Ru2Al3 (space group I4/mmm), Ni on Ru's site by optB86b-vdW on r2SCAN geometries (remark: not checked against measurements) => Ni impurity formation energy, referenced to bulk Ni and bulk Ru 0.29 eV